* gaseous RuCl(CO)3⁻, anion of: tricarbonylchlororuthenium: ωB97M-V//ωB97X-D3(BJ) ground-state spin multiplicity (2S + 1) 1
* polar o-Hf₀.₅Zr₀.₅O₂ with 6.25% of the cations replaced by Si, coherent with the (111) plane of the polar phase at -1% biaxial strain, in its own most stable orientation, one SQS supercell (Hf₁₅Zr₁₅Si₂O₆₄): r²SCAN+rVV10 mean Si charge state from Bader partitioning, positive for electron loss 3.30 e, mean Hf charge state from Bader partitioning, positive for electron loss 2.73 e, mean Zr charge state from Bader partitioning, positive for electron loss 2.69 e, mean O charge state from Bader partitioning, positive for electron loss -1.37 e
* CoCp adsorbed on Si-terminated CoSi2(111): rev-vdW-DF2 (remark: this method missed its lab check) E_f [reference phases: Co(s), CH₄(g), H₂(g)] 4.06 eV
* wet-etch step in which aqueous F⁻ breaks the Ge-H bond of the germanium model cluster GeH(GeH₃)(OH)-H, 3 extra explicit H2O, [etchant] = 1 M, associative pathway: PBE0-D3(BJ)/SMD//B3LYP-D4 (remark: this method missed its lab check; rough, as its top isn't a saddle; ωB97M-V's barriers for Ge and SiGe are far above those from measured etch rates) Δ‡G at 25 °C (greatest increase from the reactants or any preceding local minimum) 144.0 kJ/mol, log₁₀(k_TST/s⁻¹) per bond (25 °C, [etchant] = 1 M) -12.4